DFT results

Q: What does DFT (r2SCAN) give for the B2 zirconium cobalt (110) surface in Pm$\bar{3}$m (terminated by ZrCo over ZrCo)?
A: The sphere-integrated magnetisation of the outermost cobalt atoms is 1.21 μ_B.

Q: What does DFT (r2SCAN) give for the (101) tetragonal DyFe2Ge2 surface in I4/mmm, No. 139 (half a layer of Dy termination above Fe) (remark: 4f moments left out)?
A: The sphere-integrated magnetisation of the outermost iron atoms is 2.62 μ_B.

Task: estimate the DFT (r2SCAN) result for the Ga$_{5}$CoU (001) surface in P4/mmm (terminated by half a layer of Co over 2 Ga).
Answer: sphere-integrated magnetisation of the outermost cobalt atoms 0.26 μ_B

Task: estimate the DFT (r2SCAN) result for the Sr$_{2}$IrO$_{8}$H$_{8}$ (100) surface in P2$_{1}$/c (terminated by H (out of OH) over O, H, O (out of OH) and Sr).
Answer: sphere-integrated magnetisation of the outermost iridium atoms 0.49 μ_B

Task: estimate the DFT (r2SCAN) result for the monoclinic Co$_{2}$NiSe$_{4}$ (20$\bar{1}$) surface (terminated by Se over Co).
Answer: sphere-integrated magnetisation of the outermost nickel atoms 0.90 μ_B

Q: What does DFT (r2SCAN) give for the In$_{6}$Sc$_{5}$Y (123) surface in Immm (terminated by In6Sc5Y over In6Sc5Y)?
A: The sphere-integrated magnetisation of the outermost scandium atoms is 0.39 μ_B.

Q: What does DFT (r2SCAN) give for a (100)-oriented surface of Co$_{3}$C (tricobalt carbide) in Pnma (terminated by Co over C)?
A: The sphere-integrated magnetisation of the outermost cobalt atoms is 1.71 μ_B.

Q: What does DFT (r2SCAN) give for the Cu$_{3}$TmBa$_{2}$O$_{6}$ (103) surface in P4/mmm (terminated by O over O and O) (remark: 4f moments left out)?
A: The sphere-integrated magnetisation of the outermost copper atoms is 0.32 μ_B.

Task: estimate the DFT (r2SCAN) result for the Cu$_{2}$USi$_{2}$ (103) surface in I4/mmm (terminated by Cu over Si).
Answer: sphere-integrated magnetisation of the outermost uranium atoms 2.36 μ_B

Q: What does DFT (r2SCAN) give for the (100) surface of Ti3Zn2O in P4132 (ending in Ti over Zn)?
A: The sphere-integrated magnetisation of the outermost titanium atoms is 0.81 μ_B.

Task: estimate the r²SCAN+U result for the monoclinic cobalt metagermanate (010) surface (terminated by 2 O over Co).
Answer: sphere-integrated magnetisation of the outermost cobalt atoms 2.50 μ_B

Task: estimate the DFT (r2SCAN) result for the MnCu$_{3}$S$_{4}$ (001) surface in I$\bar{4}$2m (terminated by half a layer of Cu over 2 S).
Answer: sphere-integrated magnetisation of the outermost manganese atoms 2.90 μ_B

Task: estimate the DFT (r2SCAN) result for the AlGd (100) surface in Cmcm (terminated by Gd over 2 Al).
Answer: sphere-integrated magnetisation of the outermost gadolinium atoms 7.36 μ_B

Q: What does DFT (r2SCAN) give for the (112) surface of La5Si3 in I4/mcm (ending in half a plane of La over La)?
A: The sphere-integrated magnetisation of the outermost lanthanum atoms is 0.29 μ_B.

Task: estimate the r²SCAN+U result for the MnCs$_{3}$F$_{7}$ (110) surface in P4/mbm (terminated by half a layer of Cs$_{2}$F$_{2}$ over Cs).
Answer: sphere-integrated magnetisation of the outermost manganese atoms 2.50 μ_B

Q: What does DFT (r2SCAN) give for the (104) surface of MnFe3Si8 in P4/mmm (ending in 4 Si over MnFe3)?
A: The sphere-integrated magnetisation of the outermost manganese atoms is 2.90 μ_B.

Q: What does r²SCAN+U give for the (100) surface of Rb2Ni(SeO4)2·6H2O in P21/c (ending in O over O and RbH3)?
A: The sphere-integrated magnetisation of the outermost nickel atoms is 1.73 μ_B.

Task: estimate the r²SCAN+U result for the spinel magnesium ferrite (110) surface (terminated by half a layer of O over half a layer of Fe, half a layer of O and MgFeO$_{2}$).
Answer: sphere-integrated magnetisation of the outermost iron atoms 3.57 μ_B

Q: What does DFT (r2SCAN) give for the (001) surface of layered perovskite Sr2RuO4 in I4/mmm (ending in O over Sr)?
A: The sphere-integrated magnetisation of the outermost ruthenium atoms is 1.10 μ_B.

Task: estimate the DFT (r2SCAN) result for the (10-11) surface of Ti5Ga3 in P63/mcm (ending in Ti over Ga).
Answer: sphere-integrated magnetisation of the outermost titanium atoms 1.30 μ_B

Q: What does DFT (r2SCAN) give for the Cr$_{5}$Ge$_{3}$ (110) surface in I4/mcm (terminated by half a layer of Ge over Cr$_{2}$Ge)?
A: The sphere-integrated magnetisation of the outermost chromium atoms is 3.35 μ_B.

Task: estimate the DFT (r2SCAN) result for the Ir$_{4}$Mn (110) surface in I4/m (terminated by half a layer of Mn over Ir).
Answer: sphere-integrated magnetisation of the outermost manganese atoms 4.11 μ_B

Q: What does DFT (r2SCAN) give for the Ru$_{2}$Ba$_{3}$O$_{9}$ (10$\bar{1}$1) surface in R$\bar{3}$c (terminated by O (out of BaO$_{2}$) over BaO (out of BaO$_{2}$) and O)?
A: The sphere-integrated magnetisation of the outermost ruthenium atoms is 0.71 μ_B.

Task: estimate the r²SCAN+U result for the brownmillerite GaFeCa$_{2}$O$_{5}$ (100) surface (terminated by 2 O over O).
Answer: sphere-integrated magnetisation of the outermost iron atoms 3.66 μ_B